Simulation summary

When Th5Bi3 (space group P63/mcm) is calculated with r2SCAN, the E_form is -0.52 eV per atom.
We ran PBEsol on manganese cobalt boride (Mn2Co21B6) (space group Fm-3m, cubic) and found that its E_form is -0.20 eV per atom.